Crystal, Symmetry, Case, Theory, Remark, Result
AuSbPBr, "P3m1, trigonal", at 2 GPa, r2SCAN+D4, -, volume per atom 24.8 A^3/atom
InScNAs, P3m1, -, DFT (PBE), -, lowest q = 0 optical phonon frequency ν_opt (minus sign if imaginary) 83.03 cm⁻¹
LiMg2Ga, Fm-3m, -, PBE+D3(BJ), -, ΔE_f -0.22 eV atom⁻¹
ordered Ta0.5Nb0.5N, "P-6m2, hexagonal", -1% biaxial strain in the (0001) plane, revPBE, -, density of states within about 0.2 eV of the Fermi energy 0.183 states/eV per atom; ⟨v_F⟩ 4.205 10⁵ m/s
ordered Sn0.125Ge0.875, "Cm, monoclinic", -, CHGNet 0.3.0 (machine-learned potential), -, volume per atom 25.3 A^3/atom
YBO3, "Pm-3m, cubic", -, MACE-MPA-0 (machine-learned potential), without LO-TO splitting, highest-frequency Γ mode without LO–TO splitting 606 cm⁻¹
L12 Au3Ni, Pm-3m, -, DFT (PBEsol), -, ⟨v_F⟩ 4.714 10⁵ m/s
Li13Ge5, P-3m1, -, DFT (PBE), -, theoretical VBM–CBM gap 0.00 eV
Fe5Pd, "P-6m2, hexagonal", on the lattice of PdNi5, DFT (PBE), -, density of states within about 0.2 eV of the Fermi energy 1.233 states/eV per atom; spin polarization P close to the Fermi level -69.23 %; maximum site-projected spin moment 2.626 μ_B
ordered PbGe0.5Sn0.5, "P3m1, trigonal", -, DFT (PBEsol), -, density of states within about 0.2 eV of the Fermi energy 0.577 states/eV per atom
Cu10Hg2Sb4S13, I-42m, +1% biaxial strain in the (001) plane, DFT (PBEsol), doubtful: the gap is so narrow that the bands may be crossed or inverted, theoretical VBM–CBM gap 0.10 eV
ordered Zr0.5Ti0.5Si, "Pmc21, orthorhombic", -, DFT (PBEsol), -, cell length a 3.700 Å; lattice parameter b 5.137 Å; lattice constant c 6.736 Å; mass per unit volume 5.065 g/cm^3; mean distance to the closest neighbouring atom 2.528 Å